Within binary-encounter-Bethe (BEB) theory on Hartree-Fock orbitals with an ωB97M-V threshold, gaseous AlH(NEtMe) (name: (ethylmethylamido)hydridoaluminium) (remark: not checked against measurements) is found to have an electron-impact ionization rate coefficient (Maxwellian electrons, kT = 2 eV) of 8.8e-16 m³/s, an electron-impact ionization rate coefficient (Maxwellian electrons, kT = 3 eV) of 4.8e-15 m³/s, an electron-impact ionization rate coefficient (Maxwellian electrons, kT = 5 eV) of 2.4e-14 m³/s and an electron-impact ionization rate coefficient (Maxwellian electrons, kT = 10 eV) of 1.1e-13 m³/s.
gaseous SrBr (name: strontium monobromide) was studied in binary-encounter-Bethe (BEB) theory on Hartree-Fock orbitals with an ωB97M-V threshold (remark: not checked against measurements), where its electron-impact ionization rate coefficient (Maxwellian electrons, kT = 2 eV) equals 3.9e-15 m³/s, its electron-impact ionization rate coefficient (Maxwellian electrons, kT = 3 eV) equals 1.4e-14 m³/s, its electron-impact ionization rate coefficient (Maxwellian electrons, kT = 5 eV) equals 4.5e-14 m³/s and its electron-impact ionization rate coefficient (Maxwellian electrons, kT = 10 eV) equals 1.3e-13 m³/s.
gaseous LuS (name: lutetium monosulfide) was studied in binary-encounter-Bethe (BEB) theory on Hartree-Fock orbitals with an ωB97M-V threshold (remark: not checked against measurements; Hartree-Fock's electronic state may differ from DFT's), where its electron-impact ionization rate coefficient (Maxwellian electrons, kT = 2 eV) equals 1.6e-15 m³/s, its electron-impact ionization rate coefficient (Maxwellian electrons, kT = 3 eV) equals 8e-15 m³/s, its electron-impact ionization rate coefficient (Maxwellian electrons, kT = 5 eV) equals 3.3e-14 m³/s and its electron-impact ionization rate coefficient (Maxwellian electrons, kT = 10 eV) equals 1.1e-13 m³/s.
Within binary-encounter-Bethe (BEB) theory on Hartree-Fock orbitals with an ωB97M-V threshold, gaseous Ni(OH)(Me-amd) (name: (N,N'-dimethylacetamidinato)(hydroxo)nickel) (remark: not checked against measurements; Hartree-Fock's electronic state may differ from DFT's) is found to have an electron-impact ionization rate coefficient (Maxwellian electrons, kT = 2 eV) of 5.6e-16 m³/s, an electron-impact ionization rate coefficient (Maxwellian electrons, kT = 3 eV) of 3.6e-15 m³/s, an electron-impact ionization rate coefficient (Maxwellian electrons, kT = 5 eV) of 2.1e-14 m³/s and an electron-impact ionization rate coefficient (Maxwellian electrons, kT = 10 eV) of 1.1e-13 m³/s.
gaseous Te(NMe2) (name: (dimethylamido)tellurium) was studied in binary-encounter-Bethe (BEB) theory on Hartree-Fock orbitals with an ωB97M-V threshold (remark: not checked against measurements; its ionization threshold is unsure), where its electron-impact ionization rate coefficient (Maxwellian electrons, kT = 2 eV) equals 1.1e-15 m³/s, its electron-impact ionization rate coefficient (Maxwellian electrons, kT = 3 eV) equals 5.9e-15 m³/s, its electron-impact ionization rate coefficient (Maxwellian electrons, kT = 5 eV) equals 2.7e-14 m³/s and its electron-impact ionization rate coefficient (Maxwellian electrons, kT = 10 eV) equals 1.1e-13 m³/s.
gaseous ZnEt2(thf) (name: diethyl(tetrahydrofuran)zinc) was studied in binary-encounter-Bethe (BEB) theory on Hartree-Fock orbitals with an ωB97M-V threshold (remark: not checked against measurements), where its electron-impact ionization rate coefficient (Maxwellian electrons, kT = 2 eV) equals 6.9e-16 m³/s, its electron-impact ionization rate coefficient (Maxwellian electrons, kT = 3 eV) equals 4.9e-15 m³/s, its electron-impact ionization rate coefficient (Maxwellian electrons, kT = 5 eV) equals 3.1e-14 m³/s and its electron-impact ionization rate coefficient (Maxwellian electrons, kT = 10 eV) equals 1.7e-13 m³/s.
gaseous MoCl2(NCMe)2 (name: bis(acetonitrile)dichloromolybdenum) was studied in binary-encounter-Bethe (BEB) theory on Hartree-Fock orbitals with an ωB97M-V threshold (remark: not checked against measurements; Hartree-Fock's electronic state may differ from DFT's), where its electron-impact ionization rate coefficient (Maxwellian electrons, kT = 2 eV) equals 1.3e-15 m³/s, its electron-impact ionization rate coefficient (Maxwellian electrons, kT = 3 eV) equals 7.9e-15 m³/s, its electron-impact ionization rate coefficient (Maxwellian electrons, kT = 5 eV) equals 4.2e-14 m³/s and its electron-impact ionization rate coefficient (Maxwellian electrons, kT = 10 eV) equals 1.9e-13 m³/s.
Within binary-encounter-Bethe (BEB) theory on Hartree-Fock orbitals with an ωB97M-V threshold, gaseous GaMeF (name: fluoro(methyl)gallium) (remark: not checked against measurements) is found to have an electron-impact ionization rate coefficient (Maxwellian electrons, kT = 2 eV) of 2.2e-16 m³/s, an electron-impact ionization rate coefficient (Maxwellian electrons, kT = 3 eV) of 1.4e-15 m³/s, an electron-impact ionization rate coefficient (Maxwellian electrons, kT = 5 eV) of 8.3e-15 m³/s and an electron-impact ionization rate coefficient (Maxwellian electrons, kT = 10 eV) of 4.2e-14 m³/s.
Within binary-encounter-Bethe (BEB) theory on Hartree-Fock orbitals with an ωB97M-V threshold, gaseous BCl(NH2) (name: amidochloroboron) (remark: not checked against measurements) is found to have an electron-impact ionization rate coefficient (Maxwellian electrons, kT = 2 eV) of 2.8e-16 m³/s, an electron-impact ionization rate coefficient (Maxwellian electrons, kT = 3 eV) of 1.9e-15 m³/s, an electron-impact ionization rate coefficient (Maxwellian electrons, kT = 5 eV) of 1.1e-14 m³/s and an electron-impact ionization rate coefficient (Maxwellian electrons, kT = 10 eV) of 5.4e-14 m³/s.
gaseous RuFCl3 (name: trichlorofluororuthenium) was studied in binary-encounter-Bethe (BEB) theory on Hartree-Fock orbitals with an ωB97M-V threshold (remark: not checked against measurements; Hartree-Fock's electronic state may differ from DFT's; a ground state's spin is unsure), where its electron-impact ionization rate coefficient (Maxwellian electrons, kT = 2 eV) equals 2.4e-16 m³/s, its electron-impact ionization rate coefficient (Maxwellian electrons, kT = 3 eV) equals 2.1e-15 m³/s, its electron-impact ionization rate coefficient (Maxwellian electrons, kT = 5 eV) equals 1.5e-14 m³/s and its electron-impact ionization rate coefficient (Maxwellian electrons, kT = 10 eV) equals 8.7e-14 m³/s.
Within binary-encounter-Bethe (BEB) theory on Hartree-Fock orbitals with an ωB97M-V threshold, gaseous P(OMe)2 (name: dimethoxophosphorus) (remark: not checked against measurements) is found to have an electron-impact ionization rate coefficient (Maxwellian electrons, kT = 2 eV) of 4.4e-16 m³/s, an electron-impact ionization rate coefficient (Maxwellian electrons, kT = 3 eV) of 2.6e-15 m³/s, an electron-impact ionization rate coefficient (Maxwellian electrons, kT = 5 eV) of 1.4e-14 m³/s and an electron-impact ionization rate coefficient (Maxwellian electrons, kT = 10 eV) of 7.3e-14 m³/s.
gaseous WO2Br (name: bromodioxotungsten) was studied in binary-encounter-Bethe (BEB) theory on Hartree-Fock orbitals with an ωB97M-V threshold (remark: not checked against measurements; Hartree-Fock's electronic state may differ from DFT's), where its electron-impact ionization rate coefficient (Maxwellian electrons, kT = 2 eV) equals 1.4e-16 m³/s, its electron-impact ionization rate coefficient (Maxwellian electrons, kT = 3 eV) equals 1.4e-15 m³/s, its electron-impact ionization rate coefficient (Maxwellian electrons, kT = 5 eV) equals 1.1e-14 m³/s and its electron-impact ionization rate coefficient (Maxwellian electrons, kT = 10 eV) equals 6.1e-14 m³/s.